According to hybrid DFT (HSE06), the (100) surface of Ba2YO3F (P4/nmm) (6.5 Å film) has a surface energy of 0.69 J/m².

According to DFT (r2SCAN), Al substituting for W (Al_W) in WO3 (P-42_1m) (1 of 8 replaced) has a lattice constant a of 7.537 Å, a lattice constant c of 3.865 Å, a mean distance from the doped site to its 6 nearest neighbours of 1.877 Å and a change in volume per atom of -1.595 %.

At the DFT (LDA) level, Ag2Cu2Al3 (R3m) shows a density of states within about 0.4 eV of the Fermi level of 0.276 states/eV per atom.

According to DFT (PBEsol), Hf substituting for Ga (Hf_Ga) in GaP (1 of 16 replaced) (remark: doubtful: the moment doesn't fit the electron count, so bands are partly filled on this k-mesh) has a net spin moment of the cell of 0.852 μB and a largest spin moment on one atom of 0.244 μB.

At the hybrid DFT (HSE06) level, Na2CN2 (C2/m) shows a theoretical band gap of 4.23 eV.

According to MACE-MPA-0 (machine-learned potential), Fe3CoPtNi5 (Pm) has a shear modulus (Hill average) of 90.68 GPa, a Young's modulus (Hill average) of 236.5 GPa, a highest zone-centre vibration of the computed cell of 254.9 cm⁻¹, an energy of mixing from Fe3Pt2Ni5 and Fe3Co2Ni5 in the P2/m structure of 7.700 meV/atom, a Poisson's ratio (Hill average) of 0.304 and a longitudinal speed of sound in a polycrystal of 5.666 km/s.

According to DFT (PBEsol), Ba2O(100) surface (P4/nmm) (thickness t = 7.6 Å) has a density of states within about 0.2 eV of the Fermi level of 1.079 states/eV per atom.

At the DFT (PBEsol) level, Nb2Mn3Al (P6_3/mmc) shows an energy of formation of -0.25 eV per atom.

According to AM05, NiAs-type AlAs has a density of states within about 0.4 eV of the Fermi level of 0.223 states/eV per atom.

At the DFT (PBEsol) level, Na substituting for Ca (Na_Ca) in Ba3Sr3Ca (P6_3/m) (25% Na doping) shows a density of states within about 0.4 eV of the Fermi level of 1.472 states/eV per atom.

At the r2SCAN+D3(BJ) level, a freestanding sheet of TiSbSe4 (C2/m) (2-layer) shows a work function of 5.70 eV.

At the DFT (LDA) level, Ti2Al(100) surface (Pnma) (thickness t = 10.2 Å) (remark: doubtful: it includes the strain energy of another functional's geometry) shows a surface energy of 2.16 J/m².

At the DFT (PBEsol) level, Ni substituting for Li in Li2O (Fm-3m) (1 in 32) shows a substitution energy of 4.17 eV.

At the HSE12 level, MgIn2Se4(101) surface (I-42m) (thickness t = 20.7 Å) shows a theoretical smallest direct gap of 2.129 eV.

According to DFT (PBEsol), ScV2B6(10-10) surface (P6/mmm) (thickness t = 4.5 Å) has a theoretical band gap of 0.00 eV.

At the mBEEF level, Ta2CuCo3Al3 (Amm2) (remark: doubtful: it includes the strain energy of another functional's geometry) shows an energy of mixing from CuCoAl and TaCoAl in the P-62m structure of -9.349 meV/atom.